Simulation summary

When an In atom (bonded to 5 O at 2.06 to 2.40 Å) in low-density a-InGaZnO4 (ρ = 4.75 g/cm³) (defect-free, quenched sample 5) is calculated with r2SCAN (remark: such values missed their lab check, which had only other elements; a learned potential made the glass), the indium-115 quadrupolar coupling C_Q is 162 MHz and the η (EFG) is 0.26.

When an In atom (bonded to 5 O; 3.22 Å from the defect) at interstitial H (charge -1; as a hydroxyl; nearest metals In at 2.6 Å, In at 2.6 Å, In at 2.8 Å, In at 2.9 Å and In at 3.0 Å) in glassy In2O3 is calculated with HSE06 on r²SCAN geometries (remark: such values missed their lab check, which had only other elements; a learned potential made the glass; it may ionize in a larger cell; metals trap two of the electrons, and in HSE06 such forms are almost never as stable as charge +1; includes a lasting rearrangement of the glass), the indium-115 quadrupolar coupling C_Q is 301 MHz.